Q: What does LDA give for CaSeO₄ (No. 82)?
A: The formation energy is -1.74 eV per atom.
Measurements on CaSeO4 (phase not stated) find a formation enthalpy of -1.9211 eV/atom (powder, 298 K, solution calorimetry).